Calculated properties

We ran r²SCAN on an O atom (bonded to 2 In, 1 Ga and 1 Zn; 2.86 Å from the defect) at an O vacancy holding two H (charge 0; as two H on metals; the missing O was bonded to 3 In and 1 Ga; nearest metals Ga at 1.7 Å, In at 2.1 Å, In at 2.3 Å, In at 2.6 Å and Zn at 3.4 Å) in InGaZnO4 in the amorphous state (remark: not checked against measurements; a learned potential made the glass; with the core hole its sign may differ) and found that its O 1s XPS binding energy shift (initial-state approximation) referenced to the mean of all O sites in the defect-free film is 0.86 eV and its initial-state O 1s core-level shift (CLS) from the same atom's binding energy in the pristine structure is 0.18 eV.